Mo2NbSi6 [C222, orthorhombic], neutral Si vacancy (next to 4 Mo, 1 Nb and 5 Si), 36-atom cell | r2SCAN | density of states within about 0.4 eV of the Fermi level 0.350 states/eV per atom
SiY3 [Pnma, orthorhombic], neutral Y vacancy (14-fold site), 32-atom cell | r²SCAN+rVV10 | density of states within about 0.4 eV of the Fermi level 1.141 states/eV per atom
Co3U [C2/m, monoclinic], Ni atom occupying a Co lattice site (site 1 of 3), 1 in 27 | PBEsol | density of states within about 0.4 eV of the Fermi level 1.621 states/eV per atom
Au2CuPbTe4 [Fmm2, orthorhombic] | HSEsol | density of states within about 0.4 eV of the Fermi level 0.371 states/eV per atom
OY4 [Pm-3m, cubic], F atom occupying an O lattice site, 1 in 8 | HSE06 | density of states within about 0.4 eV of the Fermi level 1.037 states/eV per atom
ReS4Zr, Nb atom occupying a Re lattice site in a sheet, 1 in 6 | PBEsol | density of states within about 0.4 eV of the Fermi level 0.377 states/eV per atom
Al2Ga6N5P3 [Cm, monoclinic], neutral Ga self-interstitial, 32-atom cell | HSE06 | density of states within about 0.4 eV of the Fermi level 0.111 states/eV per atom
Ir2La2Pt4Zn [C2/m, monoclinic] | r2SCAN | density of states within about 0.4 eV of the Fermi level 0.734 states/eV per atom | energy of mixing from La2Pt6Zn and La2Ir6Zn in the P-3m1 structure 62.00 meV/atom
infinite-layer CaCuO2, Ta atom occupying a Ca lattice site, 1 in 8 | HSE06 (remark: doubtful: this method may have relaxed the cell to another structure than the given one) | density of states within about 0.4 eV of the Fermi level 0.113 states/eV per atom
HfTiGe [P31m] | r²SCAN+SOC | density of states within about 0.4 eV of the Fermi level 0.577 states/eV per atom
Pt3RuSi4Zr2 [P-4m2, tetragonal] | r2SCAN | density of states within about 0.4 eV of the Fermi level 0.320 states/eV per atom
AsB3N2 [P3m1, trigonal] | GAM | density of states within about 0.4 eV of the Fermi level 0.076 states/eV per atom
Au3Ni2PdZn6 [I4mm, tetragonal] | LDA | density of states within about 0.4 eV of the Fermi level 0.368 states/eV per atom
Ta5Nb3W8 [Cmm2], Hf substituting for Ta (site 5 of 5), 10% Hf | r2SCAN | density of states within about 0.4 eV of the Fermi level 0.774 states/eV per atom
Mg4ZrNb3N8 [R-3m], Pb substituting for Nb, 1 in 6 | rev-vdW-DF2 | density of states within about 0.4 eV of the Fermi level 0.286 states/eV per atom
CaPd2GeSi [P4/nmm] | HSE06 | density of states within about 0.4 eV of the Fermi level 0.375 states/eV per atom